According to DFT-PBE, ST12 Ge(001) surface (3.6 Å film, hydrogen-capped) has an electron affinity of 3.1 eV.
According to PBE+D3(BJ), a 2D slab of CdCl2 (R-3m) (2 layers) has an electron affinity of 4.2 eV.
According to hybrid DFT (HSE06), a (110) film of KCl (about 8 Å thick) has an electron affinity of 1.1 eV.
At the DFT-PBEsol level, a 2D slab of Ge4H (with F for the outermost H) shows an electron affinity of 6.9 eV.
At the DFT (r2SCAN) level, the (100) surface of ZnO (P42/mnm) (11.0 Å film) shows an electron affinity of 4.3 eV. Experiment gives ZnO (P63mc) an electron affinity of 4.2 eV.
At the HSE06@PBE level, SiO2(100) surface (P21) (13.1 Å film) shows an electron affinity of 4.2 eV. As measured, SiO2 (amorphous) has an electron affinity of 0.9 eV (298 K).
According to HSE06@PBE, a 2D slab of In2GaSe2S (Cm) (1 layer) has an electron affinity of 4.2 eV.
At the HSEsol level, the (010) surface of MgCdZn2O4 (Amm2) (8.0 Å film) shows an electron affinity of 5.0 eV.